When an O atom (bonded to 1 In and 3 Zn; 3.48 Å from the defect) at an O vacancy (charge +2; the missing O was bonded to 1 In, 1 Ga and 1 Zn; nearest metals Zn at 2.5 Å, In at 2.8 Å, Ga at 2.9 Å, Ga at 3.2 Å and Zn at 3.3 Å) in amorphous mixed oxide of indium, gallium and zinc in the atomic proportions 1:2:1 is calculated with LAK on r2SCAN geometries (remark: such values missed their lab check; a learned potential made the glass), the quadrupole coupling C_Q of ¹⁷O is 3.25 MHz.

We ran HSE06 on r2SCAN geometries on an O atom (bonded to 1 In, 1 Ga and 1 Zn; 3.28 Å from the defect) at an O vacancy holding one H (charge +1; as H on metal; the missing O was bonded to 2 In and 2 Ga; nearest metals Ga at 1.9 Å, In at 2.3 Å, Ga at 2.5 Å, In at 2.8 Å and Ga at 3.6 Å) in amorphous In-Ga-Zn oxide (In:Ga:Zn = 2:3:1) (remark: such values missed their lab check; a learned potential made the glass) and found that its quadrupole coupling C_Q of ¹⁷O is 3.77 MHz.

We ran DFT (r2SCAN) on an O atom (bonded to 2 In and 1 Ga; to 3 In and 1 Ga without the defect; 2.79 Å from the defect) at an O vacancy (charge +2; the missing O was bonded to 4 In; nearest metals In at 2.3 Å, In at 2.3 Å, In at 2.5 Å, In at 2.7 Å and Ga at 3.8 Å) in amorphous oxide of In and Ga in the atomic ratio 2:1 (remark: such values missed their lab check; a learned potential made the glass; the sign means little, as η is near 1) and found that its quadrupole coupling C_Q of ¹⁷O is 4.29 MHz and its field-gradient asymmetry η is 0.99.

We ran LAK on r2SCAN geometries on an O atom (bonded to 1 In, 2 Ga and 1 Zn; 3.52 Å from the defect) at interstitial H (charge +1; as a hydroxyl; nearest metals Ga at 2.4 Å, Ga at 2.4 Å, Ga at 2.8 Å, Zn at 3.0 Å and Ga at 3.1 Å) in amorphous mixed oxide of indium, gallium and zinc in the atomic proportions 1:4:1 (remark: such values missed their lab check; a learned potential made the glass; the sign means little, as η is near 1) and found that its quadrupole coupling C_Q of ¹⁷O is 3.83 MHz.

We ran DFT (r2SCAN) on an O atom (bonded to 1 In, 1 Ga and 2 Zn; 3.36 Å from the defect) at interstitial H (charge -1; as a hydroxyl; nearest metals Zn at 2.3 Å, Zn at 2.4 Å, Ga at 2.6 Å, Zn at 2.6 Å and In at 3.0 Å) in amorphous mixed oxide of indium, gallium and zinc in the atomic proportions 1:3:6 (remark: such values missed their lab check; a learned potential made the glass; metals trap two of the electrons, and in HSE06 such forms are almost never as stable as charge +1; includes a lasting rearrangement of the glass) and found that its quadrupole coupling C_Q of ¹⁷O is 2.35 MHz and its field-gradient asymmetry η is 0.47.

We ran HSE06 on r2SCAN geometries on an O atom (bonded to 1 In and 3 Zn; 2.88 Å from the defect) at interstitial H (charge -1; as a hydroxyl; nearest metals Zn at 2.4 Å, Zn at 2.7 Å, Zn at 2.7 Å, In at 2.8 Å and In at 2.9 Å) in amorphous oxide of In and Zn in the atomic ratio 1:3 (remark: such values missed their lab check; a learned potential made the glass; it may ionize in a larger cell; metals trap two of the electrons, and in HSE06 such forms are almost never as stable as charge +1; includes a lasting rearrangement of the glass) and found that its quadrupole coupling C_Q of ¹⁷O is -2.16 MHz.

We ran LAK on r2SCAN geometries on an O atom (bonded to 2 Ga and 1 Zn at 1.84 to 1.95 Å) in amorphous Ga-Zn oxide (Ga:Zn = 1:5) (defect-free, quenched sample 7) (remark: such values missed their lab check; a learned potential made the glass; the sign means little, as η is near 1) and found that its quadrupole coupling C_Q of ¹⁷O is -4.52 MHz.

We ran LAK on r2SCAN geometries on an O atom (bonded to 4 In; 3.57 Å from the defect) at an O vacancy holding one H (charge +1; as H on metal; the missing O was bonded to 3 In and 1 Ga; nearest metals In at 2.0 Å, In at 2.4 Å, Ga at 2.5 Å, In at 2.6 Å and In at 2.8 Å) in amorphous oxide of In and Ga in the atomic ratio 3:1 (remark: such values missed their lab check; a learned potential made the glass; includes a lasting rearrangement of the glass) and found that its quadrupole coupling C_Q of ¹⁷O is -0.98 MHz.